{"formula": "H diffusion along the coincidence interface of Rh(111) with Ti(0001)", "case": "near-coincidence match 16:13, rotated through 13.9°, Ti layer strained in plane by 1.6% and 1.6%", "xc": "DFT-PBEsol", "remark": "the same calculation in r2SCAN missed its lab check; an idealized interface; the defect probably lies lower away from the interface; a lower state lies just beyond the searched zone", "relative energy of interstitial H, referenced to the most stable H state there [eV]": 0.00}